Computed values

[DFT-HSE06] Aurivillius-phase SrBi2Ta2O9 [Cmc21], Pt on Ta's site: emission width at 300 K (electron capture at charge 0) = 0.64 eV
[DFT-HSE06] stibnite Sb2S3 [Pnma], Ta on Sb's site, on the 4c site with 5 S neighbours at a mean 2.70 Å (remark: a lower state may be missing): emission width at 300 K (hole capture at charge +1) = 0.33 eV
[DD-RSH-CAM] Zn₃MgSe₄ [P4̄3m], Fe at the Zn position (Fe_Zn), ordered phase of the alloy (remark: this method missed its lab check on levels): emission width at 300 K (electron capture at charge +1) = 0.33 eV
[DFT-HSE06] Mg3CdTe4 [P-43m], Cu on Cd's site, an ordered alloy (remark: this method missed its lab check on levels): emission width at 300 K (electron capture at charge 0) = 0.28 eV